Computed values

amorphous InZnO_x (In/Zn = 1/1), In atom (bonded to 6 O; 3.71 Å from the defect) at an O vacancy (charge +2; the missing O was bonded to 2 In and 2 Zn; nearest metals Zn at 2.1 Å, In at 2.3 Å, Zn at 2.5 Å, In at 3.0 Å and In at 3.6 Å) / HSE06 on r²SCAN geometries (remark: such values missed their lab check, which had only other elements; a learned potential made the glass; includes a lasting rearrangement of the glass) / quadrupole coupling C_Q of ¹¹⁵In: 163 MHz
amorphous 3:1:1 indium-gallium-zinc oxide, In atom (bonded to 6 O; 3.75 Å from the defect) at an O vacancy with one H 2.2 Å away (charge -1; as H on metal; the missing O was bonded to 4 In; the metals nearest to the vacant site are In at 1.8 Å, In at 2.0 Å, In at 2.4 Å, In at 2.6 Å and In at 3.7 Å) / LAK on r²SCAN geometries (remark: such values missed their lab check, which had only other elements; a learned potential made the glass; it may ionize in a larger cell; metals trap two of the electrons, and in HSE06 such forms are almost never as stable as charge +1) / quadrupole coupling C_Q of ¹¹⁵In: 234 MHz
amorphous InZnO_x (In/Zn = 2/1), In atom (with a share of the trapped electrons; neighbours O at 2.12, 2.19, 2.19, 2.32 and 2.34 Å; nearest metal In at 2.87 Å; 2.07 Å from the defect) at an O vacancy holding one H (charge -1; as H on metal; the missing O was bonded to 3 In; nearest metals In at 1.8 Å, In at 2.1 Å, In at 2.7 Å, In at 3.5 Å and In at 3.6 Å) / r2SCAN (remark: such values missed their lab check, which had only other elements; a learned potential made the glass; it may ionize in a larger cell; metals trap two of the electrons, and in HSE06 such forms are almost never as stable as charge +1) / quadrupole coupling C_Q of ¹¹⁵In: 164 MHz / field-gradient asymmetry η: 0.64
amorphous 10:1:1 indium-gallium-zinc oxide, In atom (bonded to 5 O; to 6 O without the defect; 2.23 Å from the defect) at an O vacancy (charge +2; the missing O was bonded to 3 In and 1 Zn; nearest metals In at 2.0 Å, Zn at 2.2 Å, In at 2.2 Å, In at 2.9 Å and Zn at 3.1 Å) / r2SCAN (remark: such values missed their lab check, which had only other elements; a learned potential made the glass; includes a lasting rearrangement of the glass) / quadrupole coupling C_Q of ¹¹⁵In: 120 MHz / field-gradient asymmetry η: 0.21
amorphous InGaO_x (In/Ga = 2/1), In atom (bonded to 6 O; 3.02 Å from the defect) at an O vacancy holding two H (charge 0; as two H on metals; the missing O was bonded to 1 In and 2 Ga; nearest metals Ga at 1.9 Å, Ga at 2.0 Å, In at 2.5 Å, In at 3.1 Å and In at 3.3 Å) / LAK on r²SCAN geometries (remark: such values missed their lab check, which had only other elements; a learned potential made the glass; the sign means little, as η is near 1) / quadrupole coupling C_Q of ¹¹⁵In: 213 MHz
amorphous InZnO_x (In/Zn = 5/1), In atom (bonded to 5 O; 3.60 Å from the defect) at interstitial H (charge -1; as a hydroxyl; nearest metals Zn at 2.3 Å, Zn at 2.6 Å, In at 2.7 Å, In at 2.7 Å and In at 3.0 Å) / HSE06 on r²SCAN geometries (remark: such values missed their lab check, which had only other elements; a learned potential made the glass; it may ionize in a larger cell; metals trap two of the electrons, and in HSE06 such forms are almost never as stable as charge +1; includes a lasting rearrangement of the glass) / quadrupole coupling C_Q of ¹¹⁵In: 153 MHz
In2O3 (amorphous), In atom (bonded to 6 O at 2.06 to 2.28 Å), quenched, defect-free, sample ID 7 / r²SCAN with semicore states (remark: such values missed their lab check, which had only other elements; a learned potential made the glass) / quadrupole coupling C_Q of ¹¹⁵In: -172 MHz
amorphous InGaO_x (In/Ga = 3/1), In atom (bonded to 5 O; 2.86 Å from the defect) at interstitial H (charge +1; as a hydroxyl; nearest metals In at 2.6 Å, Ga at 2.6 Å, Ga at 2.7 Å, In at 2.9 Å and In at 2.9 Å) / r2SCAN (remark: such values missed their lab check, which had only other elements; a learned potential made the glass) / quadrupole coupling C_Q of ¹¹⁵In: 149 MHz / field-gradient asymmetry η: 0.61
amorphous In-Ga-Zn oxide (In:Ga:Zn = 3:2:1), In atom (bonded to 4 O; to 5 O without the defect; 2.41 Å from the defect) at an O vacancy with one H 2.0 Å away (charge -1; as H on metal; the missing O was bonded to 3 In and 1 Ga; the metals nearest to the vacant site are Ga at 1.8 Å, In at 1.8 Å, In at 2.2 Å, In at 2.4 Å and Ga at 3.8 Å) / LAK on r²SCAN geometries (remark: such values missed their lab check, which had only other elements; a learned potential made the glass; it may ionize in a larger cell; metals trap two of the electrons, and in HSE06 such forms are almost never as stable as charge +1) / quadrupole coupling C_Q of ¹¹⁵In: 182 MHz
amorphous InGaO_x (In/Ga = 1/2), In atom (with a share of the trapped electrons; neighbours O at 2.06, 2.12, 2.36 and 2.36 Å; nearest metal Ga at 2.60 Å; 3.05 Å from the defect) at interstitial H (charge -1; as a hydroxyl; nearest metals Ga at 2.5 Å, Ga at 2.6 Å, In at 2.8 Å, In at 3.0 Å and In at 3.1 Å) / r2SCAN (remark: such values missed their lab check, which had only other elements; a learned potential made the glass; metals trap two of the electrons, and in HSE06 such forms are almost never as stable as charge +1; includes a lasting rearrangement of the glass) / quadrupole coupling C_Q of ¹¹⁵In: -416 MHz / field-gradient asymmetry η: 0.85
amorphous 2:1:3 indium-gallium-zinc oxide, In atom (with a share of the trapped electrons; neighbours O at 2.17, 2.31, 2.37 and 2.47 Å; nearest metal Zn at 3.21 Å; 1.79 Å from the defect) at an O vacancy with one H 2.6 Å away (charge -1; as H on metal; the missing O was bonded to 3 In and 1 Zn; the metals nearest to the vacant site are In at 1.8 Å, Zn at 2.3 Å, In at 2.3 Å, In at 2.6 Å and Zn at 2.8 Å) / r2SCAN (remark: such values missed their lab check, which had only other elements; a learned potential made the glass; it may ionize in a larger cell; metals trap two of the electrons, and in HSE06 such forms are almost never as stable as charge +1) / quadrupole coupling C_Q of ¹¹⁵In: -298 MHz / field-gradient asymmetry η: 0.18